Crystal	Space group	Case	Method	Remark	Result
LiBaMgGaSiN4	I-4	-	r2SCAN	-	theoretical minimum vertical gap between the valence and conduction bands 2.89 eV
monoclinic RbTaTeO6	P2/c	-	r2SCAN	-	net magnetic moment μ 0.00 Bohr magnetons per atom
rhombohedral K12Hg2BiTe5	R-3m	-	HSE06	-	theoretical minimum vertical gap between the valence and conduction bands 1.29 eV
monoclinic Cu3HfTa3O11	C2/c	-	r²SCAN+U	-	ΔHf -2.62 eV per atom
SrGd3YSi3O13	P63	-	r2SCAN	the magnetic order is undecided	largest site-resolved magnetic moment 6.84 μ_B; saturation magnetisation μ_0M_s 0.00 T; energy of the lowest non-ferromagnetic order relative to the ferromagnetic state -1 meV per magnetic atom
hexagonal Na7Ca3Mo6O25	P-6	-	r²SCAN+U	-	cell volume per atom 15.6 Å³/atom
NiIrSn2	P-3m1	-	r2SCAN	-	net magnetic moment μ 0.00 Bohr magnetons per atom
Zr3TaC4	Cmmm	(010) surface	the study of adsorption in HSE06+D4 (starting from r²SCAN's structures)	-	H adsorption energy (HSE06+D4) -0.51 eV